Sr4LaO(BO3)3 (Cm), (130) surface; r²SCAN (remark: with the H2O split); adsorption energy of H2O on a metal or metalloid ion: -1.91 eV; adsorption energy of H2O on a metal or metalloid ion less that of NH3: -0.76 eV
raspite (PbWO4) (#14), (0 0 1)-oriented surface; r²SCAN; adsorption energy of H2O on a metal or metalloid ion: -0.62 eV; adsorption energy of NH3 on a metal or metalloid ion: -0.57 eV; adsorption energy of H2O on a metal or metalloid ion less that of NH3: -0.05 eV
Ca2NiCoSi4O12 (C2), (110) surface; r2SCAN+U (remark: with the H2O split); adsorption energy of H2O on a metal or metalloid ion: -1.37 eV; adsorption energy of H2O on a metal or metalloid ion less that of NH3: -0.10 eV
MgNb3O8(0 1 0) slab (#8); r²SCAN (remark: with the H2O split); adsorption energy of H2O on a metal or metalloid ion: -1.23 eV; adsorption energy of H2O on a metal or metalloid ion less that of NH3: 0.14 eV
FeTi2O5 (C2/c), (10-1) surface, on: cation; r2SCAN+U (remark: with the H2O split); adsorption energy of H2O on a metal or metalloid ion: -2.01 eV
MgV2O5(0 1 0) slab (#63), on: cation; r2SCAN+U; adsorption energy of H2O on a metal or metalloid ion: -1.70 eV; adsorption energy of NH3 on a metal or metalloid ion: -1.68 eV; adsorption energy of H2O on a metal or metalloid ion less that of NH3: -0.02 eV
Sr2CoGe2O7(0 0 1) slab (#113), on: cation; r2SCAN+U (remark: with the H2O split); adsorption energy of H2O on a metal or metalloid ion: -1.71 eV; adsorption energy of H2O on a metal or metalloid ion less that of NH3: -0.88 eV
HfVO4(0 1 0) slab (#13), on: cation; r2SCAN+U; adsorption energy of H2O on a metal or metalloid ion: -1.08 eV; adsorption energy of NH3 on a metal or metalloid ion: -1.22 eV; adsorption energy of H2O on a metal or metalloid ion less that of NH3: 0.14 eV